rhombohedral WMoS4 in R3m, +2.4% biaxial strain in the (0001) plane by GFN1-xTB (tight binding) → volume 17.8 Å^3/atom